According to GFN1-xTB (tight binding), InGaAlP$_3$ (Cm) (-1.6% biaxial strain in the (100) plane) has a ΔE vs. the undeformed cell of 5.075 meV/atom and an avg. in-plane stress (+ = tension) of -2.217 GPa.

According to rev-vdW-DF2, Sc2O2Se (I4/mmm) has a computed energy band gap of 1.17 eV.

At the LDA level, BaSrTi2O6 (Fm-3m) (+1.5% biaxial strain in the (001) plane) shows a cell volume per atom of 12.2 Å³ per atom.

According to WC, a 2D slab of ordered ZrS$_{0.25}$Se$_{1.75}$ has an electron affinity of 5.23 eV.

At the HSE06 level, a 2D slab of MnBi$_2$S$_4$ (+1% biaxial strain in its plane) shows a largest local spin magnetic moment μ$_{spin}$ of 4.485 Bohr magnetons.

According to PBE, Mg2HfSnO6 (I4/m) has a formation energy from the elements of -2.32 eV per atom.

According to r2SCAN, RbSn$_2$P$_3$O$_{12}$ (R$\bar{3}$) has a computed energy band gap of 4.55 eV.

According to LAK, BaMoP$_2$O$_8$ (C2/m) (remark: doubtful) has an electronic DOS in a window of about ±0.4 eV centered on the Fermi energy of 0.212 states/eV per atom and a spin polarisation in the vicinity of the Fermi level of 100 %.

At the PBEsol level, Mo$_6$InSe$_8$ Chevrel phase (+1% biaxial strain in the (0001) plane) shows a computed energy band gap of 0.00 eV. Experimentally, unstrained Mo6InSe8 (Mo6PbS8 type, R-3) has a band gap of 0 eV (a metal, no gap).

At the PW91 level, ordered SrZr$_{0.5}$Hf$_{0.5}$O$_3$ (I4/m) shows a m$_e$* of 0.65 mₑ.

At the r²SCAN+D4 level, GaAlP2 (R3m) (+2.4% biaxial strain in the (0001) plane) shows a cell volume per atom of 21.0 Å³ per atom.

According to GFN1-xTB (tight binding), InAl$_2$P$_3$ (P3m1) has a B$_0$ of 69 GPa.

According to PBE, a 2D sheet of GeBiSbTe4 (+3% uniaxial strain along the shortest lattice vector) (remark: doubtful) has an electron affinity of 4.37 eV.

According to PBE, WTiO4 (Cmmm) (-1.5% biaxial strain in the (100) plane) has a cell volume per atom of 10.8 Å³ per atom.

According to PET-OMAD-S (machine-learned potential), SiAl$_2$ (I4/mmm) has a cell volume per atom of 15.3 Å³ per atom.

According to PBEsol, K$_3$TaO$_8$ (I$\bar{4}$2m) (+1.5% biaxial strain in the (001) plane) has a ΔE vs. the undeformed cell of 1.972 meV/atom and an avg. in-plane stress (+ = tension) of 1.335 GPa.